Computed values

DD-PBE0 on HSE06 geometries predicts that Mg on Ga's site next to a vacancy of N in wurtzite GaN (space group P63mc) (charge +1, spin 1/2, about Cs symmetry, nucleus: Ga with 3 N at 1.89 to 1.90 Å, with the most spin, mean of 2 alike) (remark: this charge is never the stable one; the isotropic part lacks core polarization) has an isotropic hyperfine parameter a(⁶⁹Ga) of 93.8 MHz and a dipolar hyperfine coupling T(⁶⁹Ga) (A∥ = A_iso + 2T) of 31.9 MHz.
r2SCAN on HSE06 geometries predicts that Si on Ga's site next to interstitial O in beta-Ga2O3 (space group C2/m) (charge 0, spin 1/2, on the Ga site with 4 O at a mean 1.84 Å, about C1 symmetry, nucleus: Ga with 6 O at 1.93 to 2.10 Å, 2.49 Å from the atom with the most spin) (remark: this charge is never the stable one; the isotropic part lacks core polarization; in a test radical the isotropic part was over 25% off the all-electron value) has an isotropic hyperfine parameter a(⁶⁹Ga) of -30.6 MHz and a dipolar hyperfine coupling T(⁶⁹Ga) (A∥ = A_iso + 2T) of -1.27 MHz.